{"compound": "hydroxylated α-cristobalite SiO₂(101) (single silanols, 4.9 OH/nm²)", "system": "band of the antisymmetric N-C stretch of CH3 bonded to N (mixed with the rock of CH3 bonded to N; skeletal bend at Si bonded to two C, N and O; one mode per cell) at the reacting site after the step O-H* + SiMe2(NMe2)2 → O-SiMe2(NMe2)* + HNMe2, 1.6 nm² cell", "method": "rev-vdW-DF2", "remark": "the product may have lower forms", "average length of the stretching bonds [Å]": 1.474}
{"compound": "clean Si(001)-2×1", "system": "band of the symmetric Si-H stretch of SiH2 bonded to Si (one mode per cell) at the reacting site after the step Si2H6(g) → Si2H5* + H* (at the two atoms of one dimer (bare Si and bare Si)), 2.4 nm² cell", "method": "GGA-PBEsol", "remark": "the product may have lower forms", "average length of the stretching bonds [Å]": 1.504}